DFT results

We ran DFT (r2SCAN) on LaAuGe in P63mc (-0.8% uniaxial strain along [0001]) and found that its energy difference ΔE with respect to the unstrained lattice is 0.165 meV/atom and its uniaxial tensile stress (negative in compression) is -0.519 GPa.
We ran PET-OMat-S+D3(BJ) (machine-learned potential) on CdCl2-type CdBr<sub>2</sub> in R-3m (+1.2% (0001) biaxial strain) and found that its energy difference ΔE with respect to the unstrained lattice is 1.451 meV/atom and its average in-plane normal stress (+ tensile, − compressive) is 0.623 GPa.
When zinc-blende InP in F-43m (+2.4% uniaxial strain along [111], other dimensions held) is calculated with Vashishta (force field), the energy difference ΔE with respect to the unstrained lattice is 5.391 meV/atom and the uniaxial tensile stress (negative in compression) is 2.808 GPa.
When B2 MgLa in Pm-3m (+1% uniaxial strain along [001]) is calculated with PET-OMat-S (machine-learned potential), the energy difference ΔE with respect to the unstrained lattice is 0.107 meV/atom and the uniaxial tensile stress (negative in compression) is 0.119 GPa.
We ran PET-OMat-S (machine-learned potential) on 3R-CaSi<sub>2</sub> in R-3m (-2.4% uniaxial strain parallel to [11-20]) and found that its energy difference ΔE with respect to the unstrained lattice is 4.704 meV/atom and its uniaxial tensile stress (negative in compression) is -2.837 GPa.
When zinc-blende AlP (-1.2% (001) biaxial strain) is calculated with DFT (r2SCAN), the energy difference ΔE with respect to the unstrained lattice is 2.652 meV/atom and the average in-plane normal stress (+ tensile, − compressive) is -1.735 GPa.
We ran optB88-vdW on gamma-TiAl in P4/mmm (-3% biaxial strain in the (001) plane) (remark: doubtful) and found that its energy difference ΔE with respect to the unstrained lattice is 15.34 meV/atom.
We ran SevenNet-0 (machine-learned potential) on MgZn<sub>2</sub>O<sub>3</sub> in P3m1 (+1.5% uniaxial strain parallel to [0001]) and found that its energy difference ΔE with respect to the unstrained lattice is 1.472 meV/atom and its uniaxial tensile stress (negative in compression) is 2.570 GPa.